DFT results

Formula & Space group & Theory & Remark & Result \\
\hline
BaMnN2 & I-42d, no. 122 & r2SCAN & the magnetic order is undecided & maximum on-site magnetic moment 2.49 Bohr magnetons; saturation magnetisation μ_0M_s 0.56 T; magnitude of the spin polarisation of the Fermi-level density of states 100 %; min(E_non-FM) − E_FM 1 meV per magnetic atom \\
Li2Mn(OH)6 & P31c, no. 159 & r2SCAN & the magnetic order is undecided & maximum on-site magnetic moment 2.56 Bohr magnetons; saturation magnetisation μ_0M_s 0.33 T \\